Computed values

With r²SCAN+rVV10, we obtain for B1 Ca1 Li1 S3 (space group P-62c) a calculated density of 1.97 g/cm³, an E_compound − E_competing phases of 106 meV/atom and an E_coh per atom of 4.57 eV/atom.
With r2SCAN meta-GGA, we obtain for B1 In2 Pd6 (space group Fm-3m) a calculated density of 10.71 g/cm³, an E_compound − E_competing phases of -60 meV/atom, an E_coh per atom of 4.48 eV/atom and a density of states at the Fermi energy of 0.38 per eV per atom.
Calculations on Cu1 Li1 Pd2 (space group R-3m) with DFT (PBEsol) yield a calculated density of 8.83 g/cm³ and a density of states at the Fermi energy of 0.42 per eV per atom.
With r²SCAN+rVV10, we obtain for PbGa2Te4 (space group I-4) a calculated density of 6.11 g/cm³, an E_compound − E_competing phases of 61 meV/atom and an E_coh per atom of 3.09 eV/atom.
Calculations on Na1 P1 S4 Zn1 (space group I-4) with r²SCAN+rVV10 yield a calculated density of 2.76 g/cm³, an E_compound − E_competing phases of 6 meV/atom and an E_coh per atom of 3.43 eV/atom.
Experimentally, LiF (Fm-3m) has a cohesive energy of 850 kJ/mol. Experimentally, LiF (phase not stated) has a density of 2.64 g/cm³ (single crystal, 4 K). With r2SCAN meta-GGA, we obtain for wurtzite LiF a calculated density of 2.19 g/cm³ and an E_coh per atom of 4.37 eV/atom.
Calculations on O3 Sr2 Zn1 (space group Cmc21) with r2SCAN meta-GGA yield a calculated density of 4.67 g/cm³ and an E_coh per atom of 4.70 eV/atom.
Calculations on Ac1 H3 Rh1 (space group Pm-3m) with r2SCAN meta-GGA yield a calculated density of 9.43 g/cm³, an E_compound − E_competing phases of 79 meV/atom, an E_coh per atom of 3.77 eV/atom and a density of states at the Fermi energy of 0.25 per eV per atom.